Calculated properties

La2(CN2)3(12-35) surface in R-3c by DFT (r2SCAN) (remark: perhaps lowered by a distortion) → surface energy per unit area 0.59 J/m²